{"compound": "AuCu3-type LaPd₃(111)", "system": "film 9.6 angstroms in thickness", "method": "PBEsol", "density of states within about 0.2 eV of the Fermi level [states/eV per atom]": 0.344}
{"compound": "ScAlN₂", "space_group": "Pmmm, orthorhombic", "system": "neutral aluminum-site vacancy, in-plane biaxial strain of +1.6%, (100) orientation (pseudocubic {110}), 64-atom simulation cell, elemental phases as reference", "method": "SevenNet-0 (machine-learned potential)", "defect formation energy [eV]": 3.0}
{"compound": "Li", "space_group": "Im-3m", "system": "La substituting for Li, 1 in 54", "method": "PW91", "density of states within about 0.4 eV of the Fermi level [states/eV per atom]": 0.523}
{"compound": "TaNbW₂S₈", "system": "nanosheet", "method": "PBE", "work function [eV]": 5.9}
{"compound": "VSnTe₄", "space_group": "P2/m, monoclinic", "system": "neutral carbon in an interstitial position, 24-atom supercell, referenced to the pure elements", "method": "MACE-MPA-0 (machine-learned potential)", "remark": "doubtful: it includes the strain energy of another functional's geometry", "defect formation energy [eV]": 2.6}
{"compound": "SrAg₂AlSb(100)", "space_group": "I4mm, tetragonal", "system": "film 4.4 angstroms in thickness", "method": "PBE", "work function [eV]": 3.5}
{"compound": "SnPtS₄", "space_group": "C2/m, monoclinic", "system": "sulfur-site arsenic (next to 2 Pt and 1 Sn), on 1 of 24 sublattice sites", "method": "mBJ", "net spin moment of the cell [μB]": 1, "largest spin moment on one atom [μB]": 0.284}
{"compound": "HfZr5N6", "space_group": "C2/m", "system": "(010) surface, 9.6 Å film", "method": "PBEsol", "work function [eV]": 2.7}
{"compound": "Mg₃SSeTe", "space_group": "Imm2, orthorhombic", "system": "sulfur-site chlorine, on 1 of 5 sublattice sites", "method": "revTPSS", "calculated widest gap near the Fermi level [eV]": 1.963, "calculated gap between filled and empty levels [eV]": 0.000}
{"compound": "PbSn₃O₄", "space_group": "P4mm, tetragonal", "method": "PET-OMAD-S+D3(BJ) (machine-learned potential)", "volume [Å³/atom]": 17}
{"compound": "Nb₄CN₃", "space_group": "Pm3̄m, cubic", "method": "PET-OMat-S (machine-learned potential)", "bulk modulus [GPa]": 275}
{"compound": "Al", "space_group": "Fm-3m", "method": "PBEsol", "remark": "doubtful", "density of states within about 0.4 eV of the Fermi level [states/eV per atom]": 0.426}
{"compound": "Mg₂CoO₄", "space_group": "Fd3̄m, cubic", "system": "neutral magnesium-on-cobalt antisite, 28-atom supercell, referenced to the pure elements", "method": "PBE", "remark": "doubtful", "defect formation energy [eV]": -1.5}
{"compound": "Zn₅S₄Se", "space_group": "I4̄, tetragonal", "system": "neutral sulfur-site vacancy, supercell of 30 atoms", "method": "PBE", "calculated widest gap near the Fermi level [eV]": 1.877, "calculated gap between filled and empty levels [eV]": 1.877}
{"compound": "Li₄Hf₂MoWO₁₂", "space_group": "C2, monoclinic", "method": "MACE-MPA-0 (machine-learned potential)", "volume [Å³/atom]": 13}
{"compound": "zincblende SnGe", "method": "PBE", "remark": "doubtful", "density of states within about 0.2 eV of the Fermi level [states/eV per atom]": 0.059}